First-principles data

## B20 nickel monosilicide
linear response in r2SCAN results
electron-phonon coupling λ: 0.24